{"compound": "Ni₃Si", "space_group": "Pm3̄m", "system": "bound Ar–vacancy pair, with the vacancy on the Ni site,, Ar–vacancy complex with 11 Ni and 1 Si neighbours plus one Si-on-Ni antisite, vacancy formation included, μ_Ar = Ar gas, μ_Ni = pure Ni", "method": "RPBE on rescaled r2SCAN geometries", "remark": "not checked against measurements", "solution energy (without zero-point energy) [eV]": 8.55, "solution energy (with zero-point energy from r2SCAN) [eV]": 8.59}
{"compound": "MoC", "space_group": "P6̄m2", "system": "Ag atom occupying a C lattice site, chemical-potential range limited by precipitation of the pure elements or by vacancies forming spontaneously, without other compounds as competing phases", "method": "PBEsol on r2SCAN geometries", "remark": "not checked against measurements", "solution energy (Mo-rich, Ag from bulk Ag) [eV]": 8.33, "solution energy (C-rich, Ag from bulk Ag) [eV]": 8.78}
{"compound": "excess Ru atom in non-crystalline ZrSiO₄", "system": "q = +1, EF = Eg/2 above the VBM, average of the lowest-energy sites of all cells", "method": "HSE06 on r2SCAN geometries", "remark": "not checked against measurements; a learned potential made the glass", "solution energy (against a free Ru atom) [eV]": -3.21}
{"compound": "an extra Mo atom in borophosphosilicate glass with three B and two P to 14 Si", "system": "charge 0, mean over cells' lowest sites", "method": "HSE06 on r2SCAN geometries", "remark": "not checked against measurements; the glass is a bond-switching model", "solution energy (against a free Mo atom) [eV]": -2.00}
{"compound": "Ta₂N", "space_group": "P3̄1m", "system": "Zr atom occupying a Ta lattice site, chemical-potential range limited by precipitation of the pure elements or by vacancies forming spontaneously, without other compounds as competing phases", "method": "PBEsol on r2SCAN geometries", "remark": "not checked against measurements", "solution energy (Ta-rich, Zr from bulk Zr) [eV]": -0.59, "solution energy (N-rich, Zr from bulk Zr) [eV]": -2.18}
{"compound": "VN", "space_group": "P6̄m2", "system": "Ir atom occupying a vanadium lattice site", "method": "RPBE on r2SCAN geometries", "remark": "not checked against measurements", "solution energy (against bulk Ir and bulk V) [eV]": 4.90}
{"compound": "NbN", "space_group": "P-6m2", "system": "interstitial C, most stable site, C takes a site of N and pushes that atom out, C next to 1 N, host N displaced off the lattice sites, C taken from diamond", "method": "PBEsol on rescaled r2SCAN geometries", "remark": "not checked against measurements", "solution energy (without zero-point energy) [eV]": 5.07}
{"compound": "glassy La₂Si₂O₇", "system": "one triplet O2 molecule, most stable location in one simulation box, center-to-nearest-atom distance in undisturbed glass: 1.63 Å, shortest O···O contact: 2.64 Å", "method": "r2SCAN on r2SCAN+rVV10 geometries", "remark": "not checked against measurements; a learned potential made the glass; bonds of the glass change; the search can miss sites where the gas takes an electron or reacts", "solution energy (from the free gas, negative if bound) [eV]": 0.76}
{"compound": "excess La atom in non-crystalline Ru₇₀Ta₃₀", "system": "initially placed in the largest voids and relaxed, averaged over sites", "method": "PBEsol on r2SCAN geometries", "remark": "not checked against measurements; a learned potential made the glass", "solution energy (against bulk La) [eV]": 1.00, "solution energy at the easiest hop's saddle (against bulk La) [eV]": 3.42}
{"compound": "IrO₂", "space_group": "P4₂/mnm", "system": "interstitial vanadium atom", "method": "PBEsol on r2SCAN geometries", "remark": "not checked against measurements", "solution energy (against bulk V) [eV]": 0.12}
{"compound": "Ni₂Si", "space_group": "Pnma", "system": "Ta atom occupying a Ni lattice site, energetically preferred site among the inequivalent ones", "method": "RPBE on r2SCAN geometries", "remark": "not checked against measurements", "solution energy (against bulk Ta and bulk Ni) [eV]": 0.98}
{"compound": "Ti2AlN", "space_group": "P63/mmc", "system": "Na on Ti's site", "method": "r²SCAN", "remark": "not checked against measurements", "solution energy (against bulk Na and bulk Ti) [eV]": 3.42}
{"compound": "interstitial W atom in a-SiC:H with 42% H", "system": "q = +3, EF = Eg/2 above the VBM, average of the lowest-energy sites of all cells", "method": "r2SCAN+rVV10 on r2SCAN geometries", "remark": "not checked against measurements; the glass is a bond-switching model; charge or spin leaves the guest in some cells", "solution energy (against bulk W) [eV]": 8.21, "solution energy (against a free W atom) [eV]": -0.15}
{"compound": "ZrSi₂", "space_group": "Cmcm", "system": "Ti atom occupying a Zr lattice site, chemical-potential range limited by precipitation of the pure elements or by vacancies forming spontaneously, without other compounds as competing phases", "method": "RPBE on r2SCAN geometries", "remark": "not checked against measurements", "solution energy (Zr-rich, Ti from bulk Ti) [eV]": 0.33, "solution energy (Si-rich, Ti from bulk Ti) [eV]": -1.33}
{"compound": "TiAlN₂", "space_group": "I4₁/amd", "system": "bound I–vacancy pair, with the vacancy on the Ti site,, I next to 6 N and 3 Ti, one Al atom moved from its own site to a site of Ti, including the vacancy's formation, I taken from I2 gas, removed Ti referred to the pure element", "method": "RPBE on rescaled r2SCAN geometries", "remark": "not checked against measurements", "solution energy (without zero-point energy) [eV]": 11.83, "solution energy (with zero-point energy from r2SCAN) [eV]": 11.86}
{"compound": "TaB₂", "space_group": "P6/mmm", "system": "interstitial Be atom", "method": "RPBE on r2SCAN geometries", "remark": "not checked against measurements; it pushes an atom of B off its site", "solution energy (against bulk Be) [eV]": 4.53}